With ωB97M(2)//PBE0-D3(BJ), we obtain for the gas-phase reaction WCp2H2 + HF → WCp2HF + H2 (remark: not checked against measurements; the barrier from the reactants' complex may be much higher) a one-step enthalpic barrier at 298 K, measured from the isolated reactants of 172.0 kJ/mol. With PW6B95-D3(BJ)//ωB97X-D3(BJ), we obtain for the gas-phase oxidative addition Ni(CO)3 + CH3OH → NiH(CH3O)(CO)3 (remark: the same calculation in ωB97M-V missed its lab check on activation energies; a far lower saddle may exist) a ΔH‡ (298 K, singlet path, vs. separated reactants) of 180.8 kJ/mol. With CCSD(T)//PBE0-D3(BJ), we obtain for the gas-phase reaction Al(C2H5)2(CH3O) → AlH(C2H5)(CH3O) + C2H4 (remark: the same calculation in ωB97M-V missed its lab check on main-group barriers) a transition-state enthalpy relative to reactants at 298 K, one step of 153.1 kJ/mol. Calculations on the gas-phase reaction SiMe3Cl + NH3 → SiMe2Cl(NH2) + CH4 with ωB97M-V//PBE0-D3(BJ) in PySCF (remark: not checked against measurements; the barrier from the reactants' complex may be much higher) yield a one-step enthalpic barrier at 298 K, measured from the isolated reactants of 224.6 kJ/mol. With ωB97M-V//ωB97X-D3(BJ), we obtain for CuI + Si2H6 → Cu(SiH3) + SiH3I (silylation, gas phase) (remark: not checked against measurements; the saddle lies below the separated products) a ΔH‡ (298 K, singlet path, vs. separated reactants) of 0.2 kJ/mol. Calculations on the gas-phase reaction AlMe2(iPr) → AlHMe2 + propene with CCSD(T)//PBE0-D3(BJ) (remark: the same calculation in ωB97M-V missed its lab check) yield a HTS − H_reactants at 298 K, single step of 127.4 kJ/mol. With r2SCAN-D4//PBE0-D3(BJ), we obtain for the gas-phase reaction SiH2Me2 + H2O → SiH2Me(OH) + CH4 (remark: not checked against measurements; the barrier from the reactants' complex may be much higher) a one-step enthalpic barrier at 298 K, measured from the isolated reactants of 169.4 kJ/mol. Calculations on the gas-phase reaction Al(OtBu)3 + H2O → Al(OH)(OtBu)2 + tBuOH with ωB97M-V//PBE0-D3(BJ) (remark: not checked against measurements; the saddle lies below the separated products; the reactants first form a complex; the barrier from the reactants' complex may be much higher) yield a one-step enthalpic barrier at 298 K, measured from the isolated reactants of -62.5 kJ/mol, a one-step Gibbs activation energy at 298 K and 1 bar with respect to the free reactants of -17 kJ/mol, a one-step Gibbs activation energy at 500 K and 1 bar with respect to the free reactants of 14 kJ/mol and a one-step Gibbs activation energy at 700 K and 1 bar with respect to the free reactants of 44 kJ/mol. Calculations on the gas-phase reaction TiCl4 + cyclo[CH2SiH2CH2SiH2] → Ti(CH2SiH2CH2SiH2Cl)Cl3 (second reactant: a molecular model of a carbosilane ring of two Si; surface modeled: a low-k organosilicate) with PW6B95-D3(BJ)//ωB97X-D3(BJ) (remark: not checked against measurements; another of the model's groups binds in the highest saddle, which may lie too low) yield a ΔH‡ (298 K, singlet path, vs. separated reactants) of 110.9 kJ/mol. With PBE0-D3(BJ)//ωB97X-D3(BJ), we obtain for the gas-phase reaction RuCp2 + Si(CH3)(OSiH3)3 → Ru(CH3)Cp + Si(OSiH3)3(cyclo[CHCHCHCHCH]) (second reactant: a molecular model of a methyl; surface modeled: a low-k organosilicate) (remark: not checked against measurements; the saddle lies below the separated products; another of the model's groups binds in the highest saddle, which may lie too low; part of the path wasn't followed, so the barrier may be higher) a ΔH‡ (298 K, singlet path, vs. separated reactants) of 324.3 kJ/mol. Calculations on the gas-phase abstraction Ni(tmeda)Cl2 + CH3 → Ni(CH3N(CH2)CH2CH2N(CH3)CH3)Cl2 + CH4 (tmeda: tetramethylethylenediamine) with PBE0-D3(BJ)//ωB97X-D3(BJ) (remark: the same calculation in ωB97M-V missed its lab check on activation energies; spin-contaminated) yield a 298 K activation enthalpy for the doublet channel measured from the separated-reactant asymptote of 88.3 kJ/mol. Calculations on the gas-phase reaction Hf(NHEt)(NMe2)3 → Hf(NH2)(NMe2)3 + C2H4 with r2SCAN-D4//PBE0-D3(BJ) (remark: not checked against measurements) yield a HTS − H_reactants at 298 K, single step of 263.3 kJ/mol. Calculations on the gas-phase reaction Al(CH3)ClI → AlCl + CH3I with r2SCAN-D4//PBE0-D3(BJ) (remark: the same calculation in ωB97M-V missed its lab check on main-group barriers; the program warned about an electronic state) yield a transition-state enthalpy relative to reactants at 298 K, one step of 376.3 kJ/mol. With CCSD(T)//ωB97X-D3(BJ), we obtain for the gas-phase abstraction pathway from IrCl(CO)3 + H to Ir(CO)3 + HCl (remark: the same calculation in ωB97M-V missed its lab check on activation energies; strong spin-orbit coupling is left out; its basis overbinds saddles with such heavy atoms, so the barrier is probably too low) a 298 K activation enthalpy for the doublet channel measured from the separated-reactant asymptote of -24.3 kJ/mol. Calculations on the gas-phase abstraction reaction of RuCl4 with SiH3 to give RuCl3 and SiH3Cl with PBE0-D3(BJ)//ωB97X-D3(BJ) (remark: the same calculation in ωB97M-V missed its lab check on activation energies; a ground state's spin is unsure) yield a ΔH‡(298 K) from separated reactants on the quartet surface of -207.3 kJ/mol. With ωB97M-V//ωB97X-D3(BJ), we obtain for the gas-phase formation of ZnH(C2H5) and CH3CH2SiH2SiH3 from Zn(C2H5)2 and Si2H6 via ligand exchange (remark: not checked against measurements) a ΔH‡ (298 K, singlet path, vs. separated reactants) of 123.1 kJ/mol. Calculations on the gas-phase abstraction WH2Cp2 + NH2 → WHCp2 + NH3 with PBE0-D3(BJ)//ωB97X-D3(BJ) (remark: the same calculation in ωB97M-V missed its lab check on activation energies; strong spin-orbit coupling is left out) yield a 298 K activation enthalpy for the doublet channel measured from the separated-reactant asymptote of -13.5 kJ/mol. With r2SCAN-D4//ωB97X-D3(BJ), we obtain for the gas-phase reaction SiCl(CH3)3 + cyclo[CH2SiH2CH2SiH2] → Si(CH3)3(CH2SiH2CH2SiH2Cl) (second reactant: a molecular model of a carbosilane ring of two Si; surface modeled: a low-k organosilicate) (remark: not checked against measurements; another of the model's groups binds in the highest saddle, which may lie too low) a ΔH‡ (298 K, singlet path, vs. separated reactants) of 196.2 kJ/mol. With ωB97M(2)//PBE0-D3(BJ), we obtain for the gas-phase reaction SiMe3(NiPr2) → SiHMe3 + iPrN=CMe2 (remark: not checked against measurements) a HTS − H_reactants at 298 K, single step of 324.0 kJ/mol. With PBE0-D3(BJ)//ωB97X-D3(BJ), we obtain for the gas-phase protolysis Pt(MeCp)(CH3)3 + H2O2 → Pt(MeCp)(CH3)2(OOH) + CH4 (remark: the same calculation in ωB97M-V missed its lab check on activation energies) a ΔH‡ (298 K, singlet path, vs. separated reactants) of 147.3 kJ/mol. Calculations on the gas-phase formation of WCl5I and SiH2ClI from WCl6 and SiH2I2 via ligand exchange with PW6B95-D3(BJ)//ωB97X-D3(BJ) (remark: not checked against measurements) yield a ΔH‡ (298 K, singlet path, vs. separated reactants) of 123.9 kJ/mol. Calculations on the gas-phase reaction GaMe2(NHtBu) → GaMe2(NH2) + Me2C=CH2 with PBE0-D3(BJ) (remark: not checked against measurements) yield a HTS − H_reactants at 298 K, single step of 281.2 kJ/mol and a ΔS‡ (298 K, 1 bar), one step of 7 J/(mol K). With r2SCAN+rVV10//PBE0-D3(BJ), we obtain for the gas-phase reaction CH2CHCHCCCH2 → CH2CHCCCCH + H2 (remark: the same calculation in ωB97M-V missed its lab check on main-group barriers) a transition-state enthalpy relative to reactants at 298 K, one step of 327.6 kJ/mol. Calculations on the gas-phase ligand exchange BCl3 + Al(CH3)3 → BCl2CH3 + Al(CH3)2Cl with CCSD(T)//ωB97X-D3(BJ) (remark: not checked against measurements) yield a ΔH‡ (298 K, singlet path, vs. separated reactants) of 5.0 kJ/mol.